Computed values

When the Si(CH3)3* fragmentation step giving Si(CH3)2* + CH3* on an Ru(0001) slab is calculated with r2SCAN+rVV10//rev-vdW-DF2 (remark: the same calculation in rev-vdW-DF2 missed its lab check), the Ea from the adsorbed reactant is 0.16 eV. When gaseous NiCl2(SMe2) (name: dichloro(dimethyl sulfide)nickel) is calculated with B2GP-PLYP-D3(BJ)//ωB97X-D3(BJ) (remark: not checked against measurements), the vertical ionization energy is 9.63 eV, the vertical electron affinity (VEA) is 2.57 eV, the adiabatic EA is 2.67 eV and the anion vertical electron detachment energy (VEDE) is 2.81 eV. When the magnesium vacancy in cubic MgO (space group No. 225) (charge 0, spin 1, about D4h symmetry, nucleus: O with 6 Mg at 2.08 to 2.15 Å, 2.94 Å from the atom with the most spin, mean of 8 alike) is calculated with HSE06 hybrid DFT (remark: HSE06, which gave the structure, may spread the hole too far), the ¹⁷O A-tensor eigenvalue of smallest magnitude is 1.40 MHz, the intermediate-magnitude principal value of the ¹⁷O hyperfine tensor is 1.41 MHz, the principal component of A(¹⁷O) with the largest absolute value is -6.07 MHz and the core-polarization contribution to the ¹⁷O isotropic hyperfine coupling constant is 1.99 MHz. When the gas-phase reaction Ni(CO)3(CNMe) → Ni(CO)2(CNMe) + CO (CNMe: methyl isocyanide) is calculated with a collision-limit estimate on ωB97M(2)//PBE0-D3(BJ) (remark: not checked against measurements), the upper-limit estimate of log10(k∞ / s⁻¹) at T = 200 °C is 1.3, the upper-limit estimate of log10(k∞ / s⁻¹) at T = 300 °C is 4.2 and the upper-limit estimate of log10(k∞ / s⁻¹) at T = 400 °C is 6.3. When a regular silicon-silicon bond near the interface of SiO2 with (001) silicon (structural model 3) (1.6 Å into the Si from interface 1, total charge 0, reaction: Si-Si + H2O → Si-OH + H-Si) is calculated with HISS + transition-state theory with a kT/h prefactor (remark: one path at one site in one model; may include a change elsewhere in the stack; not checked against measurements), the decadic logarithm of the forward rate constant in 1/s, corrected for zero-point energy, at 125 °C is -24.5, the decadic logarithm of the forward rate constant in 1/s, corrected for zero-point energy, at 400 °C is -9.0, the decadic logarithm of the ZPVE-corrected rate constant of the reverse reaction in s⁻¹ at 125 °C is -30.6 and the decadic logarithm of the ZPVE-corrected rate constant of the reverse reaction in s⁻¹ at 400 °C is -12.6. We ran rev-vdW-DF2//r2SCAN+rVV10 on the etch step *OH + *OH → *O + H2O(g) (H2O forming from OH and a neighbouring OH; once the site has reacted with 2 HCl) on bare anatase TiO2(101) (1.16 nm² cell) (remark: not checked against measurements) and found that its ΔE_des of the gaseous product is 0.61 eV. We ran transition-state theory on HSE06-D3(BJ)//r2SCAN+rVV10 on bis(ethylcyclopentadienyl)ruthenium adsorbed on a full inhibitor layer of (dimethylamino)trimethylsilane (bound by SiMe3(NMe2) + H* → SiC3H9* + C2H7N; 2.8 per nm²), less one molecule per cell, on a-SiO2 (4.1 OH/nm²) (1.45 nm² supercell) (remark: not checked against measurements; one patch of a glass that a learned potential made; the slab has a lower form; with estimated vibrations) and found that its Arrhenius parameter Ea of molecular desorption at 250 °C is 0.73 eV, its log10 of the first-order rate constant for molecular desorption in s⁻¹ at 150 °C is 9.5, its log10 of the first-order rate constant for molecular desorption in s⁻¹ at 250 °C is 11.2 and its log10 of the first-order rate constant for molecular desorption in s⁻¹ at 350 °C is 12.3. When IrAl (CsCl prototype), Σ3 (112)[1-10] symmetric tilt grain boundary, Ru on Al site (segregation site: most open Al, boundary area per solute atom = 0.88 nm²) is calculated with r2SCAN meta-GGA (remark: not checked against measurements), the energy change on moving the solute from a substitutional site in bulk IrAl to the segregation site is -0.54 eV. We ran rev-vdW-DF2 on the CH3O adlayer on the Si-terminated (10-11) surface of hexagonal MoSi2 (surface cell area 1.07 nm²) (remark: not checked against measurements; the surface itself rearranges; may be far too high, as forms that rebuild the surface were set aside) and found that its adlayer formation energy per adsorbate at 11.2 nm⁻², from CH4(g), H2O(g) and H2(g) is 0.34 eV, its adlayer formation energy per adsorbate at 12.2 nm⁻², from CH4(g), H2O(g) and H2(g) is 0.46 eV and its adlayer formation energy per adsorbate at 14.1 nm⁻², from CH4(g), H2O(g) and H2(g) is 0.70 eV. When an O vacancy near the HfO2/SiO2/Si0.75Ge0.25(001) interface (Si0.75Ge0.25 strained to Si) (2.6 Å into the amorphous SiO2 from interface 1, the upper (001) face of Si0.75Ge0.25 against SiO2, total charge 0, reaction: among the atoms of Si-Si + H2, a step that breaks H-H and forms Hf-O, Si-H and Si-H) is calculated with r2SCAN+rVV10 (remark: one path at one site in one model; a more direct path may be much lower; not checked against measurements), the TS energy referenced to the separated reactants, neutral site and gas-phase H2 is 1.62 eV. We ran B2GP-PLYP-D3(BJ)//ωB97X-D3(BJ) on the gas-phase ion-pair formation e⁻ + FeCp(CO) → Fe(CO)⁺ + Cp⁻ + e⁻ (remark: not checked against measurements; spin-contaminated) and found that its 0 K thermochemical threshold energy is 8.40 eV. We ran HSE06 on r2SCAN geometries on an O atom (neighbours Ga at 1.78 Å (which has 4 O), Zn at 1.92 Å (4 O), Zn at 1.95 Å (5 O); 2.55 Å from the defect) at an O vacancy holding one H (charge -1; as H on metal; the missing O was bonded to 2 In, 1 Ga and 1 Zn; nearest metals Zn at 1.7 Å, Ga at 1.7 Å, In at 2.0 Å, In at 2.3 Å and Zn at 3.2 Å) in amorphous InGaZnO4 (cooled at 3 K/ps) (remark: such values missed their lab check; a learned potential made the glass; it may ionize in a larger cell; metals trap two of the electrons, and in HSE06 such forms are almost never as stable as charge +1) and found that its electric quadrupole coupling constant C_Q of the O-17 nucleus is -6.09 MHz and its electric field gradient asymmetry parameter is 0.67. When a Ga atom (bonded to 4 O at 1.85 to 1.89 Å) in amorphous phase of In-Ga-Zn-O with 2:2:1 cation stoichiometry (quenched structure 7, no defects) is calculated with r2SCAN meta-GGA (remark: such values missed their lab check; a learned potential made the glass), the NQCC C_Q for Ga-71 is 25.1 MHz and the electric field gradient asymmetry parameter is 0.39. When the process GeCl3I(g) + e⁻ → GeCl3(g) + I⁺(g) + 2e⁻ is calculated with ωB97M-V//ωB97X-D3(BJ) (remark: not checked against measurements), the 0 K thermochemical threshold energy is 12.75 eV. We ran r2SCAN meta-GGA on an O atom (bonded to 4 In at 2.08 to 2.40 Å) in In2O3 in the amorphous phase (quenched structure 4, no defects) (remark: such values missed their lab check; a learned potential made the glass) and found that its electric quadrupole coupling constant C_Q of the O-17 nucleus is -1.30 MHz and its electric field gradient asymmetry parameter is 0.73. When the reaction Si-C + H2O → Si-OH + H-C of one molecule with one Si-C bond in a-SiC:H with 42 at.% H (modeled as Si40C44H60) (at one 1.86 Å bond picked as typical, with the attacked Si bonded to 1 H and 3 C, and the leaving C to 4 Si at angles of 95°, 104° and 109° to the bond, at the transition state) is calculated with r2SCAN+rVV10 (remark: the glass is a bond-switching model), the partial charge of the attacked silicon from Bader analysis is 2.78 e, the net Bader charge on the departing C is -2.47 e, the AIM charge on the oxygen atom from the reactant molecule is -1.36 e and the Bader charge of the transferred hydrogen is 0.54 e.